r²SCAN predicts that VTc6C [R-3] has a net magnetic moment of 0.00 μB per atom.
r²SCAN+rVV10 gives KLa3Se4 [R-3m] a formation energy of -2.17 eV per atom.